Simulation summary

homogeneous gas reaction in which MoCl4 and Si2H6 swap ligands to yield MoHCl3 and SiH3SiH2Cl by PW6B95-D3(BJ)//ωB97X-D3(BJ) (remark: not checked against measurements) → 298 K activation enthalpy for the triplet channel measured from the separated-reactant asymptote 81.6 kJ mol⁻¹
gas-phase reaction Zn(OiPr)2 + HF → ZnF(OiPr) + iPrOH by r2SCAN-D4//PBE0-D3(BJ) (remark: not checked against measurements; the saddle lies below the separated products; the reactants first form a complex; the barrier from the reactants' complex may be much higher) → ΔH‡ (298 K), one step, relative to separated reactants -60.0 kJ mol⁻¹
the gas-phase reaction Zr(OMe)3(OiPr) → ZrH(OMe)3 + Me2CO by r2SCAN-D4//ωB97M-V (remark: not checked against measurements; the saddle lies below the separated products) → enthalpy of activation at 298 K (one step) 171.3 kJ mol⁻¹
gas-phase reaction ZrEt4 + H2O → ZrEt3(OH) + C2H6 by PBE0-D3(BJ) (remark: not checked against measurements; the reactants first form a complex; the barrier from the reactants' complex may be much higher) → ΔH‡ (298 K), one step, relative to separated reactants -27.2 kJ mol⁻¹, ΔS^‡ of the elementary step at 298 K and 1 bar, vs. separated reactants -182 J/(mol K)
the gas-phase reaction InH2(hmds) → InH + SiMe3(NHSiMe3), hmds: bis(trimethylsilyl)amido by CCSD(T)//PBE0-D3(BJ) (remark: not checked against measurements) → enthalpy of activation at 298 K (one step) 183.7 kJ mol⁻¹
bimolecular gas-phase abstraction step CF3 + SiHCl3 → CHF3 + SiCl3 by PBE0-D3(BJ)//ωB97X-D3(BJ) (remark: the same calculation in ωB97M-V missed its lab check on activation energies) → enthalpy of activation at 298 K (doublet pathway, from separated reactants) 7.1 kJ mol⁻¹
gas-phase reaction MoO2Br2 + Si(NH2)(OSiH3)3 → MoO(NHSi(OSiH3)3)(OH)Br2, second reactant: a molecular model of an amino group on oxide; surface modeled: silicon oxynitride by PW6B95-D3(BJ)//ωB97X-D3(BJ) (remark: not checked against measurements; another of the model's groups binds in the highest saddle, which may lie too low) → activation enthalpy ΔH‡ at 298 K for the singlet pathway from isolated reactants 69.6 kJ mol⁻¹
homogeneous gas reaction in which TaF5 and SiCl4 swap ligands to yield TaClF4 and SiCl3F by PW6B95-D3(BJ)//ωB97X-D3(BJ) (remark: not checked against measurements) → activation enthalpy ΔH‡ at 298 K for the singlet pathway from isolated reactants 48.4 kJ mol⁻¹
the gas-phase reaction IrF3 + H2 → IrHF2 + HF by ωB97M-V//PBE0-D3(BJ) (remark: not checked against measurements; oxidative addition wasn't searched) → ΔH‡ (298 K), one step, relative to separated reactants 11.7 kJ mol⁻¹, ΔG^‡ at 298 K, 1 bar for one step, referenced to isolated reactants 47 kJ mol⁻¹, ΔG^‡ at 500 K, 1 bar for one step, referenced to isolated reactants 72 kJ mol⁻¹, ΔG^‡ at 700 K, 1 bar for one step, referenced to isolated reactants 98 kJ mol⁻¹
gas-phase reaction Hf(CH3O)(MeCp)2(CH3) + SiH3OH → Hf(OSiH3)(CH3O)(MeCp)2 + CH4, second reactant: a molecular model of a lone silanol, in its smallest model; surface modeled: silica by PW6B95-D3(BJ)//ωB97X-D3(BJ) (remark: not checked against measurements) → activation enthalpy ΔH‡ at 298 K for the singlet pathway from isolated reactants 18.2 kJ mol⁻¹
bimolecular gas-phase abstraction step CH3 + PtCl2(CO)2 → CH3Cl + PtCl(CO)2 by CCSD(T)//ωB97X-D3(BJ) (remark: the same calculation in ωB97M-V missed its lab check on activation energies; strong spin-orbit coupling is left out; its basis overbinds saddles with such heavy atoms, so the barrier is probably too low) → enthalpy of activation at 298 K (doublet pathway, from separated reactants) 62.3 kJ mol⁻¹
gas-phase reaction SiMe3(NC4H8) + HF → SiMe3F + pyrrolidine, NC4H8: pyrrolidino by PBE0-D3(BJ) (remark: not checked against measurements; the barrier from the reactants' complex may be much higher) → ΔH‡ (298 K), one step, relative to separated reactants 7.4 kJ mol⁻¹, ΔS^‡ of the elementary step at 298 K and 1 bar, vs. separated reactants -155 J/(mol K)